strontium yttrium ruthenate (space group C2/m, #12) was studied in PBEsol, where its volume equals 13.5 Å³ per atom.
AsAuCs5P (space group R-3m, #166) (R-3m chemical order, 0% hetero-pairs) was studied in HSE06, where its volume equals 39.7 Å³ per atom.
rubidium lithium selenide (RbLiSe) (space group P4/nmm, #129) was studied in PBEsol, where its calculated band gap equals 2.37 eV.
Cd2HgZnSe4 (space group Imm2) was studied in HSE06, where its volume equals 27.6 Å³ per atom.
Within MACE-MPA-0 (machine-learned potential), Rh4Pt6Ni2CuAu3 (space group P1) is found to have a lowest optical phonon at the zone centre (negative if imaginary) of 55.64 cm⁻¹.
Within r2SCAN, CoTe (space group I4/m) is found to have a volume of 19.2 Å³ per atom.
Within LDA, copper gallium diselenide (space group Ibam, #72) is found to have a mean electron mass of 0.43 electron masses.
calcium ruthenium copper oxide (Ca2RuCu3O6) (space group C2/m, #12) (in the unit cell of Ca2RuAg3O6) was studied in PBEsol, where its density of states within about 0.4 eV of the Fermi level equals 0.622 states/eV per atom.
C30H36Br2N2O4 (space group P-1, #2) (P = 1 GPa) was studied in r2SCAN+D3(BJ), where its mean electron mass equals 3.06 electron masses.
Within PBEsol, NaZnCdInS4 (space group P1) (remark: doubtful: it relaxed to a cell whose proportions differ from the given one's by over 8%) is found to have a volume of 23.7 Å³ per atom.
calcium chromium oxide (Ca6Cr2O) (space group Fm-3m, #225) was studied in HSE06 (remark: not the ground state), where its energy of formation equals -0.47 eV per atom.
Within mTASK, C6H4ClNO (space group P2_1, #4) (remark: doubtful) is found to have a hole mass (harmonic mean over directions) of 3.944 m_e.
Ti3Al (space group P63/mmc) (+0.5% biaxial strain in the (11-20) plane) was studied in PBEsol, where its energy relative to the unstrained cell equals 0.542 meV/atom and its mean in-plane stress, positive in tension equals 1.102 GPa.
Within MACE-MPA-0 (machine-learned potential), AuAlO2 (space group I-42d) (remark: without LO-TO splitting) is found to have a top optical phonon of 785 cm⁻¹.
Within rVV10, C6H4BCl3N2Se (space group C2/m) (at 3 GPa) (remark: doubtful) is found to have a hole mass (harmonic mean over directions) of 1.904 m_e.
Rh3Co5 intermetallic (space group I-4m2, #119) was studied in PBEsol, where its energy of formation equals 0.07 eV per atom.
Within TM, S2Se4Ta2Zr (space group P3m1, #156) is found to have a density of states within about 0.2 eV of the Fermi level of 0.648 states/eV per atom.
strontium platinum boride (SrPt3B) (space group P4mm, #99) (in the unit cell of CaPt3B) was studied in TM, where its density of states within about 0.2 eV of the Fermi level equals 0.345 states/eV per atom.
UPt2In intermetallic (space group Fm-3m, #225) was studied in LDA (remark: not the ground state), where its net moment equals 0.32 μB per atom.
Within BLYP, InZrCu4 intermetallic (space group F-43m, #216) is found to have a volume of 15.6 Å³ per atom.
Within HSE06, LuOPV (space group Pmma, #51) ((100) biaxial strain, ε = -1%) is found to have a longest distance from Lu to its first shell of neighbours of 2.086 Å and a strain normal to the (100) plane of 0.565 %.
HLaSe (space group P-6m2, #187) (in the unit cell of LuSeH) was studied in HSE06, where its calculated smallest direct gap equals 2.834 eV and its median energy of the optical transitions equals 6.786 eV.
NbPtPb intermetallic (space group P-62m, #189) was studied in r2SCAN, where its density equals 14.36 g/cm³, its mean distance to the nearest neighbour equals 2.862 Å, its lattice constant a equals 7.965 Å, its lattice constant c equals 3.126 Å and its mean distance from the Pb site to its 12 nearest neighbours equals 3.017 Å.
magnesium nickel arsenide (Mg2Ni3As) (space group R-3m, #166) was studied in r2SCAN, where its calculated band gap equals 0.00 eV.
Within r2SCAN, MgZn5SiO8 (space group Immm) is found to have a volume of 10.0 Å³ per atom.
Within r2SCAN, Al2CoO8S (space group Cmmm, #65) is found to have an energy of formation of -1.92 eV per atom.
Within PBEsol, YSc6InN8 (space group C2/m) is found to have an energy of formation of -1.74 eV per atom.
Within BEEF-vdW, RePd4Ag intermetallic (space group Pmmm, #47) is found to have a volume of 15.8 Å³ per atom.
Within r2SCAN, PbTiTeO6 (space group P-6c2) is found to have a hole mass (harmonic mean over directions) of 0.672 m_e, a shear modulus (Hill average) of 39.59 GPa, a Young's modulus (Hill average) of 105.7 GPa, an elastic constant C11 of 217.7 GPa and an elastic constant C12 of 127.6 GPa.
Fe8Ag intermetallic (space group I4/mmm, #139) ((001) biaxial strain, ε = -1.2%) was studied in EAM (force field), where its volume equals 12.2 Å³ per atom.
Within r2SCAN, barium aluminum manganese oxide (BaAl2Mn2O8) (space group P-3, #147) is found to have a mean electron mass of 4.76 electron masses.
Cu2ZnBr2I2 (space group P1) was studied in HSE06, where its lowest optical phonon at the zone centre (negative if imaginary) equals 48.80 cm⁻¹.